r2SCAN+U shifted to the HSE06 gap run on Fe2Ge3O8 (space group C2/m, No. 12) finished: refractive index at long wavelengths = 1.92, electronic permittivity = 3.69, refractive index at 589 nm = 1.96, birefringence at long wavelengths = 0.032, birefringence at 589 nm = 0.034, onset of direct absorption at 1 per μm = 3.84 eV